- TiCoAs (Pnma): DFT-PBEsol (remark: without LO-TO splitting) highest phonon wavenumber at q = 0 (without LO–TO splitting) 332 1/cm
- (110)-oriented Ti₈Ta surface (I4/mmm), 18.4 Å thick: EAM (force field) γ_surf 1.3 J/m²
- Pd2Te3Se (P21), neutral Pd vacancy (next to 2 Se and 4 Te), 24-atom cell: r²SCAN+rVV10 calculated highest occupied to lowest unoccupied eigenvalue gap 0.000 eV
- LiScI4 (C2/m): MS2 (remark: doubtful) electron effective mass m* 1.24 m_e
- MgScSe2 (P-3m1), S substituting for Se (next to 3 Mg and 3 Sc), 1 in 18: DFT (LDA) density of states N(E) averaged over approximately EF ± 0.4 eV 0.382 states/eV per atom
- (001)-oriented Sc₂NiAl₄Ge₂ surface (I4/mmm), 9.3 Å thick: HSEsol density of states N(E) averaged over approximately EF ± 0.2 eV 0.455 states/eV per atom
- Li₆FeCl₈ (Fm3̄m), Br atom occupying a Cl lattice site (BrCl) (6-fold site), doped with 12.5% bromine: DFT-HSE06 total spin magnetic moment of the cell 4 Bohr magnetons, largest atomic spin magnetic moment 3.656 Bohr magnetons
- (110)-oriented ZrW₄Mo₅ surface (P4/mmm), 8.9 Å thick: DFT-PBEsol γ_surf 3.0 J/m²
- A15 Ti₃Ir, W atom occupying a Ti lattice site (WTi), 1/24 substitution: DFT-r2SCAN density of states N(E) averaged over approximately EF ± 0.4 eV 1.161 states/eV per atom
- MgHOF (Pnma), N atom occupying an O lattice site (NO), 1/8 substitution: DFT-PBEsol total spin magnetic moment of the cell 1 Bohr magnetons, largest atomic spin magnetic moment 0.556 Bohr magnetons
- (010)-oriented Sc₂Pt₄AlSi surface (Amm2), 5.3 Å thick: DFT-r2SCAN (remark: doubtful) density of states N(E) averaged over approximately EF ± 0.2 eV 0.538 states/eV per atom
- MgCd2ZnSe4 (P3m1), (11-20) surface, 4.2 Å film: HISS electron affinity (EA) 3.3 eV